Computed values

compound; case; method; remark; Gibbs free energy of the reactant complex relative to the separated reactants at 25 °C [kJ mol⁻¹]; Gibbs free energy of the first intermediate (adduct) relative to the separated reactants at 25 °C [kJ mol⁻¹]; Gibbs free energy of TS2 (2 H transfers) relative to the separated reactants at 25 °C [kJ mol⁻¹]; ΔG of the second intermediate vs. separated reactants (adduct, 25 °C) [kJ mol⁻¹]; ΔG‡ for Ge-O bond formation via TS3 measured from the separated reactants at 25 °C [kJ mol⁻¹]; free energy of adduct intermediate IM3 with respect to the isolated reactants at 25 °C [kJ mol⁻¹]
Ge-N bond breaking by aqueous HF etchant on surface-oxidized Ge nitride (surface cluster model GeF3-NH2); 3 extra explicit H2O, [etchant] = 1 M, associative pathway; DLPNO-CCSD(T)/CBS//B3LYP-D4 plus ωB97M-V/SMD solvation; this method missed its lab check; 32.1; -4.9; 0.7; -34.7; -25.5; -76.2